We ran r2SCAN+rVV10 on the reaction MoO2Cl2 → MoO2Cl2* (between the inhibitors) at a full inhibitor layer of octylphosphonic acid (bound by OctPO3H2 → PC8H18O3* + ½ H2; 5.9 per nm²), less one molecule per cell, on bare Mo(110) surface (1.54 nm² surface unit cell) (remark: not checked against measurements; a product has no bond to the surface, and might desorb; other bonds change too; the reference layer relaxed to a lower form) and found that its reaction energy with the products still adsorbed, referenced to the separated reactants is -2.97 eV.

We ran transition-state theory on r2SCAN+rVV10 on bis(ethylcyclopentadienyl)ruthenium adsorbed on a full inhibitor layer of trimethoxy(propyl)silane (bound by Si(nPr)(OMe)3 → SiC6H15O3* + ½ H2; 1.4 per nm²), less one molecule per cell, on bare Co(0001) surface (1.47 nm² surface unit cell) (remark: not checked against measurements; with estimated vibrations) and found that its k_B T² d ln k_des/dT for molecular desorption at 250 °C is 1.30 eV, its lg(A/s⁻¹) for desorption of the undissociated molecule, T = 250 °C is 18.2, its decadic logarithm of the molecular desorption rate constant in s⁻¹ at 150 °C is 2.7, its decadic logarithm of the molecular desorption rate constant in s⁻¹ at 250 °C is 5.7 and its decadic logarithm of the molecular desorption rate constant in s⁻¹ at 350 °C is 7.7.

When the reaction Cl* + Hf(NEtMe)4 → NEtMe* + HfCl(NEtMe)3 (Hf(NEtMe)4 = tetrakis(ethylmethylamido)hafnium) on α-cristobalite SiO2(101) surface with 4.9 Cl atoms per nm² (1.63 nm² surface unit cell) is calculated with ωB97M-V//r2SCAN+rVV10 (remark: r2SCAN+rVV10 missed its lab check on barriers; a lower path may exist), the activation barrier from the adsorbed state is 0.84 eV and the E_TS relative to the separated reactants is 0.04 eV.

When the reaction [C7H5O2]* + HfCl4 → Cl* + [C7H5O2]HfCl3* at a full inhibitor layer of benzoic acid (bound by PhCOOH + OH* → C7H5O2* + H2O; 5.0 per nm²), less one molecule per cell, on amorphous HfO2 surface bearing 6.7 OH groups per nm² (1.19 nm² surface unit cell) is calculated with r2SCAN+rVV10 (remark: an unconfirmed saddle; one patch of a glass that a learned potential made), the TS Hf···O distance, shorter reacting contact is 2.76 Å, the d_long(Hf-O) of the reacting pairs at the TS is 2.81 Å, the TS Cl···Hf distance, shorter reacting contact is 2.51 Å and the d_long(Cl-Hf) of the reacting pairs at the TS is 2.83 Å.

When the reaction HfCl4 → HfCl3* + Cl* at a full inhibitor layer of benzenethiol (bound by PhSH → C6H5S* + ½ H2; 1.9 per nm²), less one molecule per cell, on bare Ru(0001) surface (lateral cell area 1.57 nm², under 10 Pa of gas) is calculated with transition-state theory on r2SCAN+rVV10 (remark: not checked against measurements; with estimated vibrations), the Arrhenius activation energy for reaction from the adsorbed state (250 °C) is 0.28 eV, the log10 of the prefactor of the reaction from the adsorbed state in s⁻¹ at 250 °C is 13.1, the log k (base 10, k in s⁻¹) for the surface reaction from the adsorbed state at 250 °C is 10.4, the log10 of the reverse rate constant in s⁻¹ at 250 °C is 11.3 and the log10 of the forward rate per site in s⁻¹ at 250 °C, ignoring the reverse reaction is 4.1.

When MoCl5 adsorbed on a full inhibitor layer of HCOOH (bound by HCOOH → CHO2* + ½ H2; 7.4 per nm²) on bare W(110) surface (1.48 nm² surface unit cell) is calculated with transition-state theory on rev-vdW-DF2//r2SCAN+rVV10 (remark: not checked against measurements; with estimated vibrations), the decadic logarithm of the molecular desorption rate constant in s⁻¹ at 250 °C is 3.2, the decadic logarithm of the molecular desorption rate constant in s⁻¹ at 400 °C is 6.7 and the decadic logarithm of the molecular desorption rate constant in s⁻¹ at 550 °C is 8.8.

When the reaction Mo(MeCp)(CO)2(NO) → Mo(MeCp)(CO)(NO)* + CO (Mo(MeCp)(CO)2(NO) = dicarbonyl(methylcyclopentadienyl)(nitrosyl)molybdenum) on amorphous Ta2O5 surface bearing 4.7 OH groups per nm² (1.27 nm² surface unit cell) is calculated with r2SCAN+rVV10 (remark: this method missed its lab check on barriers; one patch of a glass that a learned potential made; other bonds change too; the slab has a lower form), the activation barrier from the adsorbed state is 1.38 eV and the E_TS relative to the separated reactants is 0.08 eV.

When the reaction Ru(dmpd)* + H2 → RuH* + Hdmpd on Cu2O(100) with 5.6 bridging OH per nm² (a model of copper's native oxide), carrying the product of O-H* + Ru(dmpd)2 → O-Ru(dmpd)* + Hdmpd (lateral cell area 1.43 nm², under 10 Pa of gas) is calculated with transition-state theory on optB88-vdW//r2SCAN+rVV10 (remark: not checked against measurements; the precursor's own reaction is doubtful; the reference surface relaxed to a lower form), the Arrhenius desorption energy E_des of the gaseous product, T = 250 °C is 2.57 eV and the lg(k_des/s⁻¹) for gaseous product desorption, T = 250 °C is -4.1.

We ran transition-state theory on ωB97M-V//r2SCAN+rVV10 on the reaction Cl* + SiH3Cl → H* + SiH2Cl2 on dimerized (100) face of Si0.5Ge0.5 (2×1 reconstruction, every dimer atom singly Cl-terminated) (lateral cell area 1.22 nm², under 10 Pa of gas) (remark: r2SCAN+rVV10 missed its lab check on sticking probabilities; one random arrangement of the alloy) and found that its log10 of the site-normalized net reaction rate in s⁻¹ at 150 °C, with competing channels neglected is -15.9, its log10 of the site-normalized net reaction rate in s⁻¹ at 250 °C, with competing channels neglected is -12.8, its log10 of the site-normalized net reaction rate in s⁻¹ at 350 °C, with competing channels neglected is -10.7 and its log10 of the site-normalized net reaction rate in s⁻¹ at 450 °C, with competing channels neglected is -9.1.

When MoO2Cl2 adsorbed on a full inhibitor layer of 1,2-ethanedithiol (bound by ethanedithiol → C2H5S2* + ½ H2; 3.4 per nm²) on pristine (100) surface of TiN (lateral cell area 1.78 nm², under 10 Pa of gas) is calculated with transition-state theory on r2SCAN+rVV10 (remark: not checked against measurements; the inhibitors move aside, over an unknown barrier; the reference layer relaxed to a lower form; with estimated vibrations), the log₁₀ of the equilibrium fractional surface coverage of the undissociated molecule at 400 °C, reactions excluded is 0.0.

When the reaction Hf(NMe2)4 → Hf(NMe2)3* + NMe2* (Hf(NMe2)4 = tetrakis(dimethylamido)hafnium) at a full inhibitor layer of butanethiol (bound by BuSH → C4H9S* + ½ H2; 6.5 per nm²) on pristine (110) surface of NiAl (0.92 nm² surface unit cell) is calculated with optB88-vdW//r2SCAN+rVV10 (remark: not checked against measurements; a surface atom is drawn up, over an unknown barrier; an inhibitor lifts off the surface, over an unknown barrier; an unconfirmed saddle; includes a rearrangement of the surface), the E_TS relative to the separated reactants is 0.78 eV and the shift of the transition-state energy by the inhibitor, inhibited less uninhibited surface, each at its best site is 2.38 eV.

When the reaction C2H3O2* + H2 → AcOH + H* at a full inhibitor layer of acetic acid (bound by AcOH → C2H3O2* + ½ H2; 7.2 per nm²) on bare Pt(111) (1.67 nm² cell, gas at 10 Pa) is calculated with transition-state theory on r2SCAN+rVV10 (remark: this method missed its lab check on layers' densities and losses; a bond of the adsorbed molecule is much longer than in the gas), the Arrhenius activation energy for reaction from the adsorbed state (250 °C) is 0.21 eV, the log10 of the prefactor of the reaction from the adsorbed state in s⁻¹ at 250 °C is 13.4 and the log k (base 10, k in s⁻¹) for the surface reaction from the adsorbed state at 250 °C is 11.3.

When a full inhibitor layer of trimethoxy(propyl)silane (bound by Si(nPr)(OMe)3 → SiC6H15O3* + ½ H2) on bare cubic TaN(100), distorted (1.54 nm² cell, 1.3 molecules per nm²) is calculated with RPBE//r2SCAN+rVV10 (remark: r2SCAN+rVV10 missed its lab check on layers' densities and losses; its electronic state is in doubt), the average reaction energy per molecule is 0.37 eV.

We ran rev-vdW-DF2//r2SCAN+rVV10 on the reaction [C3H7O]* + Ru(EtCp)2 → EtCp* + [C3H7O]Ru(EtCp) (Ru(EtCp)2 = bis(ethylcyclopentadienyl)ruthenium) at a full inhibitor layer of isopropanol (bound by iPrOH → C3H7O* + ½ H2; 3.4 per nm²) on bare Cu(111) surface (1.48 nm² surface unit cell) (remark: not checked against measurements) and found that its ΔE, separated reactants → separated products is 2.39 eV.

We ran transition-state theory on HSE06-D3(BJ)//r2SCAN+rVV10 on the reaction [C6H6N]* + MoO2Cl2 → Cl* + [C6H6N]MoO2Cl at a full inhibitor layer of aniline (bound by aniline + OH* → C6H6N* + H2O; 3.3 per nm²) on La2O3(0001) (hexagonal, hydroxylated, 10.0 OH/nm²) (lateral cell area 1.20 nm², under 10 Pa of gas) (remark: not checked against measurements; from a constrained structure, not a true saddle; the constraint may raise the top; the slab has a lower form; the surface has many forms, and lower ones may exist; with estimated vibrations) and found that its Arrhenius activation energy for reaction from the adsorbed state (400 °C) is 0.37 eV, its log k (base 10, k in s⁻¹) for the surface reaction from the adsorbed state at 400 °C is 8.5 and its base-10 logarithm of the reactive sticking coefficient, 400 °C is -2.3.

When the reaction MoCl5 → MoCl4* + Cl* (opening one of the surface's Si-Si bonds) on Si(100)-(2×1), with one Cl on each dimer atom (1.18 nm² cell) is calculated with r2SCAN+rVV10 (remark: the path runs on past a lower product), the newly formed Mo-Si bond length in the product is 2.60 Å and the newly formed Cl-Si bond length in the product is 2.14 Å.

When the initial uptake of Mo(CO)6 with no inhibitor on bare Mo(110) versus hydroxylated monoclinic HfO2(-111), with 2.3 terminal OH and 2.3 bridging OH per nm² (P_prec = 10 Pa) is calculated with transition-state theory on rev-vdW-DF2//r2SCAN+rVV10 (no better than guessing on published processes) (remark: this method missed its lab check on sticking probabilities; first steps on ideal surfaces, not a film's selectivity; the limits are for a further step that takes 1 s or no time; this approach missed its lab check on selectivity; uptake on Mo(110) may be too high), the lower limit of log10 of the uptake rate on Mo(110) over that on crystalline HfO2 (150 °C) is 6.2, the lower limit of log10 of the uptake rate on Mo(110) over that on crystalline HfO2 (250 °C) is 6.2, the lower limit of log10 of the uptake rate on Mo(110) over that on crystalline HfO2 (350 °C) is 6.1, the upper limit of log10 of the uptake rate on Mo(110) over that on crystalline HfO2 (150 °C) is 11.7, the upper limit of log10 of the uptake rate on Mo(110) over that on crystalline HfO2 (250 °C) is 11.5 and the upper limit of log10 of the uptake rate on Mo(110) over that on crystalline HfO2 (350 °C) is 10.3.

When the reaction [C6H6N]* + MoCl5 → Cl* + [C6H6N]MoCl4 at a full inhibitor layer of aniline (bound by aniline + OH* → C6H6N* + H2O; 3.8 per nm²) on model ruthenium native oxide, disordered RuO2 on Ru(0001), OH density 3.8 per nm² (lateral cell area 1.57 nm², under 10 Pa of gas) is calculated with transition-state theory on r2SCAN+rVV10 (remark: not checked against measurements; a structure isn't fully relaxed; from a constrained structure, not a true saddle; one patch of a glass that a learned potential made; the adsorbed precursor is ionized, so this holds only at about one per cell; with estimated vibrations), the Arrhenius activation energy for reaction from the adsorbed state (400 °C) is 1.10 eV, the log10 of the prefactor of the reaction from the adsorbed state in s⁻¹ at 400 °C is 11.0 and the log k (base 10, k in s⁻¹) for the surface reaction from the adsorbed state at 400 °C is 2.8.

When the reaction SiMe2Cl2 → SiMe2Cl* + Cl* (with one of the surface's OH pulled off it and onto the Si in the product's settled form, so that the unit has no bond to the surface; SiMe2Cl2 = dichlorodimethylsilane) on amorphous Al2O3 surface bearing 7.2 OH groups per nm² (1.11 nm² surface unit cell) is calculated with ωB97M-V//r2SCAN+rVV10 (remark: not checked against measurements; a product has no bond to the surface, and might desorb; one patch of a glass that a learned potential made; the slab has a lower form), the reaction energy before product desorption, relative to the separated reactants, with the surface annealed is -1.40 eV.

When bis(ethylcyclopentadienyl)ruthenium adsorbed on a full inhibitor layer of ethanol (bound by EtOH + OH* → C2H5O* + H2O; 3.4 per nm²) on amorphous MoO3 with 4.1 OH per nm² (a model of molybdenum's native oxide) (1.46 nm² cell, gas at 10 Pa) is calculated with transition-state theory on optB88-vdW//r2SCAN+rVV10 (remark: not checked against measurements; its electronic state is in doubt; one patch of a glass that a learned potential made; with estimated vibrations), the log₁₀ of the equilibrium fractional surface coverage of the undissociated molecule at 250 °C, reactions excluded is -2.0.

When the reaction Ir(MeCp)(chd) → Ir(MeCp)* + chd (Ir(MeCp)(chd) = (1,3-cyclohexadiene)(methylcyclopentadienyl)iridium) on amorphous Si3N4 film surface with NH2 and NH site densities of 4.3 and 4.3 nm⁻², respectively (1.16 nm² surface unit cell) is calculated with r2SCAN+rVV10 (remark: one patch of a glass that a learned potential made; the saddle covers only part of the step; the slab has a lower form), the d_TS(Ir–N) of the bond formed in the reaction is 2.50 Å, the Ir-C interatomic distance at the TS geometry (min. of 4 bonds broken in the reaction) is 2.24 Å, the longest iridium–carbon distance in the transition state among the 4 such bonds broken in the reaction is 3.87 Å and the lower bound on ν_imag of the transition state is 97 cm-1.